Computed values

crystal, symmetry, system, functional, result, expt.
rhombohedral TaSe₂ (tantalum(IV) selenide), R3̄m, -, r2SCAN+D3(BJ), lattice constant a 3.479 Å; lattice constant c 19.22 Å; density 8.377 g/cm³; mean distance to the nearest neighbour 2.590 Å; shortest distance from Se to its first shell of neighbours 2.590 Å; longest distance from Se to its first shell of neighbours 2.590 Å, "a = 3.428, c = 19.1 Å (3R, phase reported at Ta excess x 0.03-0.25), density = 8.593 g/cm³ (CdCl2 type, powder, X-ray density)"
rhombohedral TlNbO₃ (thallium metaniobate), R3m, -, hybrid DFT (HSE06), lattice constant a 5.797 Å; lattice constant c 7.167 Å; density 8.248 g/cm³; mean distance to the nearest neighbour 2.040 Å, -
trigonal Cd₂Zn₄S₃Se₃, P3m1, -, hybrid DFT (HSE06), lattice constant a 4.017 Å; lattice constant c 20.02 Å; density 4.863 g/cm³; mean distance to the nearest neighbour 2.438 Å; shortest distance from Zn to its first shell of neighbours 2.349 Å; longest distance from Zn to its first shell of neighbours 2.470 Å, -
cubic V₆PtSi, Pm3̄, -, DFT (r2SCAN), lattice constant a 4.739 Å; density 8.250 g/cm³; mean distance to the nearest neighbour 2.418 Å, -
rhombohedral ordered Cd₀.₂₅Hg₀.₇₅Te, R3m, -, DFT (r2SCAN), lattice constant a 4.649 Å; lattice constant c 45.46 Å; density 7.170 g/cm³; mean distance to the nearest neighbour 2.843 Å; shortest distance from Cd to its first shell of neighbours 2.840 Å; longest distance from Cd to its first shell of neighbours 2.842 Å, -
cubic BaSr₃Pd, Pm3̄m, -, DFT (r2SCAN), lattice constant a 6.154 Å; density 3.609 g/cm³; mean distance to the nearest neighbour 3.332 Å, -
monoclinic ordered Mg₀.₅Cd₀.₅Se, Cm, under 1 GPa, DFT (r2SCAN), lattice constant a 14.08 Å; lattice constant b 4.251 Å; lattice constant c 7.332 Å; density 4.531 g/cm³; mean distance to the nearest neighbour 2.576 Å; mean distance from the Mg site to its 4 nearest neighbours 2.558 Å, -
orthorhombic ordered Ga₀.₄Al₀.₆As, Imm2, -, DFT (r2SCAN), lattice constant a 4.015 Å; lattice constant b 20.06 Å; lattice constant c 5.672 Å; density 4.326 g/cm³; mean distance to the nearest neighbour 2.455 Å, -